DFT results

La₃Mg₅ (Im3̄m, No. 229)
functional: r²SCAN
number of 5d electrons per lanthanum atom in filled states: 2.9
mean energy of the filled lanthanum 5d states measured from the Fermi level: -1.19 eV
number of 4f electrons per lanthanum atom in filled states: 0.1
mean energy of the filled lanthanum 4f states measured from the Fermi level: -0.68 eV

Zr₆ZnIn₅ (Cmmm, No. 65)
functional: r²SCAN
number of 5p electrons per indium atom in filled states: 2.4
mean energy of the filled indium 5p states measured from the Fermi level: -2.69 eV

Co₆Ge₅ (C2/m, No. 12)
functional: r²SCAN
number of 3d electrons per cobalt atom in filled states: 8.0
mean energy of the filled cobalt 3d states measured from the Fermi level: -2.12 eV
number of 4s electrons per germanium atom in filled states: 1.4
mean energy of the filled germanium 4s states measured from the Fermi level: -9.50 eV
number of 4p electrons per germanium atom in filled states: 2.9
mean energy of the filled germanium 4p states measured from the Fermi level: -4.50 eV

C12H10Cu3I3N6 (P-1)
functional: r2SCAN+rVV10
number of 1s electrons per hydrogen atom in filled states: 0.6
H 1s-band center vs. VBM (occupied states): -7.39 eV
number of 5p electrons per iodine atom in filled states: 5.5
I 5p-band center vs. VBM (occupied states): -2.64 eV

BaPdAuSn₂ (P4/nmm, No. 129)
functional: r²SCAN
number of 5s electrons per tin atom in filled states: 1.6
mean energy of the filled tin 5s states measured from the Fermi level: -7.34 eV
number of 5p electrons per tin atom in filled states: 3.0
mean energy of the filled tin 5p states measured from the Fermi level: -2.77 eV

Pt₂ZrIn (P6₃/mmc, No. 194)
functional: r²SCAN
number of 5d electrons per platinum atom in filled states: 8.9
mean energy of the filled platinum 5d states measured from the Fermi level: -3.59 eV
number of 4d electrons per zirconium atom in filled states: 2.8
mean energy of the filled zirconium 4d states measured from the Fermi level: -2.66 eV
number of 5s electrons per indium atom in filled states: 1.2
mean energy of the filled indium 5s states measured from the Fermi level: -6.52 eV

Hf₂NbTe (P4/mmm, No. 123)
functional: r²SCAN
number of 5p electrons per tellurium atom in filled states: 4.2
mean energy of the filled tellurium 5p states measured from the Fermi level: -5.04 eV

Eu₂RuRh₄B₄ (Fmmm, No. 69)
functional: r²SCAN
number of 4d electrons per rhodium atom in filled states: 8.1
mean energy of the filled rhodium 4d states measured from the Fermi level: -3.17 eV
number of 2p electrons per boron atom in filled states: 2.3
mean energy of the filled boron 2p states measured from the Fermi level: -3.74 eV

MgMnV₄O₁₂ (P1, No. 1)
functional: r2SCAN+U
number of 3d electrons per manganese atom in filled states: 4.9
Mn 3d-band center vs. VBM (occupied states): -4.08 eV
number of 3d electrons per vanadium atom in filled states: 2.9
V 3d-band center vs. VBM (occupied states): -4.52 eV
number of 2p electrons per oxygen atom in filled states: 4.8
O 2p-band center vs. VBM (occupied states): -3.89 eV

K₂SiH₅F (I4mm, No. 107)
functional: r²SCAN
number of 3p electrons per potassium atom in filled states: 6.0
K 3p-band center vs. VBM (occupied states): -13.16 eV
number of 3p electrons per silicon atom in filled states: 2.4
Si 3p-band center vs. VBM (occupied states): -4.02 eV
number of 1s electrons per hydrogen atom in filled states: 1.3
H 1s-band center vs. VBM (occupied states): -2.57 eV

K₂TiI₄Cl₂ (C2/m, No. 12)
functional: r2SCAN+rVV10
number of 3p electrons per chlorine atom in filled states: 5.5
Cl 3p-band center vs. VBM (occupied states): -3.02 eV

NaCuScCl₅ (C2/c, No. 15)
functional: r²SCAN
number of 3d electrons per copper atom in filled states: 9.8
Cu 3d-band center vs. VBM (occupied states): -0.51 eV
number of 3d electrons per scandium atom in filled states: 1.5
number of 3p electrons per chlorine atom in filled states: 5.6
Cl 3p-band center vs. VBM (occupied states): -3.90 eV